With GAM, we obtain for the point defect Ge_{Tl} in rhombohedral TlSr₂SbO₆ (R-3, no. 148) (1-in-4 replacement) a ΔE_sub of -1.62 eV. Calculations on the point defect Hf_{Ca} in monoclinic In₃AgAu₂YCa₂ (Cm, no. 8) (1-in-6 replacement) with r2SCAN yield a ΔE_sub of 0.91 eV. With r2SCAN, we obtain for the point defect Cs_{Ba} in cubic perovskite MoBaO₃ (Pm-3m, no. 221) (1-in-8 replacement) (remark: doubtful) a ΔE_sub of 2.96 eV. With PBEsol, we obtain for the point defect As_{Sb} (next to 3 Al and 1 Ga) in orthorhombic Al₃Ga₅Sb₈ (Cmm2, no. 35) (1-in-16 replacement) a ΔE_sub of -0.41 eV. Calculations on In substituting for Sn (site 1 of 4) in NiAg11Sn4 (Pmm2) (1 in 8) with HSE06 (remark: doubtful: it includes the strain energy of another functional's geometry) yield a ΔE_sub of -0.24 eV. Calculations on the point defect Al_{Co} in orthorhombic CoMn₂B₂ (Cmmm, no. 65) (1-in-6 replacement) with SevenNet-0 (machine-learned potential) yield a ΔE_sub of -1.43 eV. With r2SCAN, we obtain for the point defect Ru_{Fe} (site 2 of 2) in hexagonal FeBaO₃ (1-in-6 replacement) (remark: doubtful) a ΔE_sub of 0.63 eV. Calculations on Al substituting for Sn in LaPtSn (P31m) (1 in 9) with HSE06 yield a ΔE_sub of -0.05 eV. Calculations on the point defect Al_{Sn} in cubic Sn₂La₆NO (Fm-3m, no. 225) (1-in-8 replacement) with r2SCAN (remark: doubtful) yield a ΔE_sub of 1.23 eV. With PBEsol, we obtain for Cd substituting for Al (12-fold site) in Ti6Ni7Al16 (Fm-3m) (1 in 16) a ΔE_sub of 1.60 eV. Calculations on the point defect Sn_{Zn} in ilmenite-type zinc metagermanate (R-3, no. 148) (1-in-8 replacement) with PBEsol yield a ΔE_sub of 2.29 eV. With PET-OMat-S (machine-learned potential), we obtain for Be substituting for In (3-fold site) in In3Se4 (R-3m) (1 in 12) (remark: doubtful: it includes the strain energy of another functional's geometry) a ΔE_sub of 0.01 eV.